DFT results

When *NH<sub>3</sub> + *F → *NH<sub>2</sub> + *HF on Cu(111) is calculated with rev-vdW-DF2, the N-H distance in the transition state (breaking bond) is 1.54 Å, the H-F distance in the transition state (forming bond) is 1.04 Å, the magnitude of the transition state's imaginary frequency (rigid slab) is 145 cm-1, the net Bader charge on the adsorbate in the transition state is -0.55 e and the zero-point correction to the forward barrier is -0.10 eV. We ran rev-vdW-DF2 on the splitting of surface-bound MoO(NH<sub>2</sub>)(OH) into surface-bound MoO(NH)(OH) and one hydrogen adatom on the (001) face of beta-Mo<sub>2</sub>N terminated by molybdenum and nitrogen (remark: the program warned about an electronic state) and found that its N-H distance in the transition state (breaking bond) is 1.41 Å, its magnitude of the transition state's imaginary frequency (rigid slab) is 1304 cm-1, its net Bader charge on the adsorbate in the transition state is -1.00 e and its zero-point correction to the forward barrier is -0.20 eV. When NH<sub>3</sub>* + F* → NH<sub>2</sub>* + HF* on the N-terminated ε-TaN(10-11) surface is calculated with rev-vdW-DF2 (remark: the saddle has no imaginary mode on a rigid slab; a reactant or product has no intact minimum), the N-H distance in the transition state (breaking bond) is 1.75 Å, the H-F distance in the transition state (forming bond) is 0.97 Å, the net Bader charge on the adsorbate in the transition state is -0.64 e and the zero-point correction to the forward barrier is -0.08 eV. When HN(CH<sub>3</sub>)<sub>2</sub>* → N(CH<sub>3</sub>)<sub>2</sub>* + H* on Mo(111) is calculated with rev-vdW-DF2, the N-H distance in the transition state (breaking bond) is 1.43 Å, the magnitude of the transition state's imaginary frequency (rigid slab) is 1127 cm-1, the net Bader charge on the adsorbate in the transition state is -0.34 e and the zero-point correction to the forward barrier is -0.22 eV. We ran rev-vdW-DF2 on the reaction TiCp(NH)Cl* → TiCpNCl* + H* on N/Ti-terminated TiN(100) and found that its N-H distance in the transition state (breaking bond) is 1.39 Å, its magnitude of the transition state's imaginary frequency (rigid slab) is 1358 cm-1, its net Bader charge on the adsorbate in the transition state is -0.34 e and its zero-point correction to the forward barrier is -0.13 eV. When the surface reaction NH* + O* → OH* + N* on the Si-terminated tetragonal WSi<sub>2</sub>(112) surface is calculated with rev-vdW-DF2, the N-H distance in the transition state (breaking bond) is 1.24 Å, the H-O distance in the transition state (forming bond) is 1.38 Å, the magnitude of the transition state's imaginary frequency (rigid slab) is 1154 cm-1, the net Bader charge on the adsorbate in the transition state is -2.79 e and the zero-point correction to the forward barrier is -0.14 eV. We ran rev-vdW-DF2 on dissociation of adsorbed NH<sub>3</sub> into NH<sub>2</sub>* and H* on Si-terminated TaSi<sub>2</sub>(10-12) and found that its N-H distance in the transition state (breaking bond) is 1.54 Å, its magnitude of the transition state's imaginary frequency (rigid slab) is 1146 cm-1, its net Bader charge on the adsorbate in the transition state is -0.63 e and its zero-point correction to the forward barrier is -0.22 eV. We ran rev-vdW-DF2 on the reaction of adsorbed NH<sub>3</sub> with adsorbed O to give adsorbed NH<sub>2</sub> and adsorbed OH on Ru(10-15) pre-covered with 8.9 O atoms per nm² (cell cross-section 1.35 nm^2) (remark: the layer rearranges into a higher form than its reference, and a lower one may exist; the search may have missed a lower arrangement of the layer) and found that its N-H distance in the transition state (breaking bond) is 1.90 Å, its H-O distance in the transition state (forming bond) is 1.01 Å, its magnitude of the transition state's imaginary frequency (rigid slab) is 108 cm-1, its net Bader charge on the adsorbate in the transition state is -0.71 e and its zero-point correction to the forward barrier is -0.11 eV. We ran rev-vdW-DF2 on the reaction CH2CHNH* → CH2CHN* + H* on Al/Ni-terminated NiAl(110) and found that its N-H distance in the transition state (breaking bond) is 1.34 Å, its magnitude of the transition state's imaginary frequency (rigid slab) is 1141 cm-1, its net Bader charge on the adsorbate in the transition state is -1.09 e and its zero-point correction to the forward barrier is -0.21 eV. When NH<sub>3</sub>* → NH<sub>2</sub>* + H* on Ir(211) is calculated with rev-vdW-DF2, the N-H distance in the transition state (breaking bond) is 1.37 Å, the magnitude of the transition state's imaginary frequency (rigid slab) is 1126 cm-1, the net Bader charge on the adsorbate in the transition state is 0.02 e and the zero-point correction to the forward barrier is -0.18 eV. We ran rev-vdW-DF2 on the reaction acac* + N2H4* → Hacac* + NH2NH* on Rh(211) (Hacac: acetylacetone (enol), acac: acetylacetonate) and found that its N-H distance in the transition state (breaking bond) is 1.56 Å, its O-H distance in the transition state (forming bond) is 1.07 Å, its magnitude of the transition state's imaginary frequency (rigid slab) is 177 cm-1, its net Bader charge on the adsorbate in the transition state is -0.54 e and its zero-point correction to the forward barrier is -0.08 eV. When the reaction Hf(NH)* → HfN* + H* on Hf/N-terminated HfN(100) is calculated with rev-vdW-DF2 (remark: the program warned about an electronic state; the barrier may be too low, as DFT didn't follow the whole path), the N-H distance in the transition state (breaking bond) is 1.45 Å, the magnitude of the transition state's imaginary frequency (rigid slab) is 1326 cm-1, the net Bader charge on the adsorbate in the transition state is -0.41 e and the zero-point correction to the forward barrier is -0.10 eV.